First-principles data

At the r²SCAN level, an extra Ni atom in amorphous CaMgSi2O6 (mean over cells' lowest sites) (remark: not checked against measurements; a learned potential made the glass) shows a transition level above valence band (+2/+1) of 2.25 eV, a transition level above valence band (+1/0) of 3.19 eV and a transition level above valence band (0/-1) of 3.92 eV.
At the optB88-vdW//r²SCAN+rVV10 level, a full inhibitor layer of benzenethiol (bound by PhSH → C6H5S* + ½ H2) on bare TiN(100) (1.78 nm² cell, 2.8 molecules per nm²) (remark: r2SCAN+rVV10 missed its lab check on layers' densities and losses) shows a mean reaction energy per molecule of -1.93 eV and a reaction energy of putting back the most weakly held molecule of -1.52 eV.
According to r²SCAN-D4/SMD//B3LYP-D4 with 12 explicit outer waters, the aqueous equilibrium [Sn(H2O)5]²⁺ + C2H4O7P2⁴⁻ ⇌ [Sn(C2H4O7P2)(H2O)2]²⁻ + 3 H2O (ligand, in any protonation state: 1-hydroxyethane-1,1-diphosphonate) (remark: the same calculation in ωB97M-V/SMD missed its lab check; the method's mean absolute error on like measurements is 1.9 log units) has a log10 of the binding constant at 25 °C of 19.7.
At the HSE06 on r²SCAN geometries level, an O atom (bonded to 2 Ga and 2 Zn; 2.75 Å from the defect) at an O vacancy holding two H (charge +2; as one H on metal and a hydroxyl; the missing O was bonded to 2 Ga and 1 Zn; nearest metals Ga at 2.0 Å, Zn at 2.1 Å, Ga at 2.5 Å, Ga at 3.1 Å and In at 3.4 Å) in amorphous InGaZnO4 (remark: such values missed their lab check; a learned potential made the glass) shows a quadrupole coupling C_Q of ¹⁷O of 4.43 MHz.